When aqueous-phase Si–H scission by OH⁻ in the SiH(SiH₃)F-H cluster model of Si (associative attack at 1 molar etchant, with 3 more water molecules included explicitly) is calculated with ωB97M-V/C-PCM//B3LYP-D4 (remark: this method missed its lab check; in ωB97M-V/SMD it lies below a neighboring minimum, so is no barrier from that side), the free energy of the H-transfer transition state TS3 relative to the isolated reactants at 25 °C is 10.3 kJ mol⁻¹.

When the aqueous cleavage of the Si-N bond of Si(CH3)2(NH2)-NHSiH3 (a cluster model of SiCN) by HF with HCl (3 further explicit waters, etchant at 1 mol/L, its parts already together, associative path) is calculated with ωB97M-V/C-PCM//B3LYP-D4 (remark: this method missed its lab check; the vibrations don't confirm a saddle), the Gibbs energy ΔG of the Si–N bond-breaking transition state TS3 at 25 °C referenced to infinitely separated reactants is -67.1 kJ mol⁻¹.